HSE06 gives the Zn_Ga–Mg_Ga complex in wurtzite GaN (space group P6₃mc) (charge -1, spin 1/2, about C1 symmetry, nucleus: Ga with 4 N at 1.93 to 1.95 Å, 3.64 Å from the atom with the most spin) a ⁶⁹Ga quadrupole coupling constant of -5.37 MHz, an EFG asymmetry parameter η of 0.09, a site spin magnetisation (Voronoi-cell integration) of -0.002 electrons, a PAW-sphere s spin population of the atom of -0.001 electrons, a p-orbital spin population in the atom's PAW sphere of -0.002 electrons and an integrated d spin density inside the atomic PAW sphere of 0.001 electrons.

DD-PBE0 on HSE06 geometries gives vanadium on the Ga site in InGaZnO₄ (space group P2/m) (Ga and Zn ordered in rows, charge 0, spin 1, about Cs symmetry, nucleus: Ga with 5 O at 1.87 to 2.15 Å, 3.09 Å from the atom with the most spin) a ⁶⁹Ga quadrupole coupling constant of 8.18 MHz and a site spin magnetisation (Voronoi-cell integration) of 0.006 electrons.

r2SCAN on HSE06 geometries gives the point defect Mo_Ga in beta-Ga₂O₃ (charge +2, spin 1/2, on the Ga site with 6 O at a mean 2.00 Å, about Cs symmetry, nucleus: Ga with 4 O at 1.82 to 1.91 Å, 3.52 Å from the atom with the most spin, mean of 2 alike) a ⁶⁹Ga quadrupole coupling constant of 23.1 MHz and a site spin magnetisation (Voronoi-cell integration) of 0.001 electrons.

r2SCAN on HSE06 geometries predicts that Ga on Mg's site next to N on O's site in MgO (space group Fm-3m) (charge +1, spin 1/2, about C2v symmetry, nucleus: Ga with 1 N at 1.99 Å and 5 O at 2.02 to 2.06 Å, part of the defect, 1.99 Å from the atom with the most spin) has a ⁶⁹Ga quadrupole coupling constant of -23.3 MHz and a site spin magnetisation (Voronoi-cell integration) of -0.007 electrons.

PBEsol on HSE06 geometries predicts that the Ta_Sn–Ga_Sn complex in tetragonal rutile SnO₂ (charge +1, spin 1/2, about Cs symmetry, nucleus: Ga with 5 O at 1.94 to 2.16 Å, part of the defect, 2.16 Å from the atom with the most spin) has a ⁶⁹Ga quadrupole coupling constant of 19.7 MHz and a site spin magnetisation (Voronoi-cell integration) of -0.006 electrons.